According to the RPA on a reaction (on r2SCAN's orbitals, with some energies from r2SCAN), CsCuHfS₃ (P2₁/m) (remark: with the correction of another form of a product) has a RPA reaction energy for release of solid S of 1.68 eV per S atom.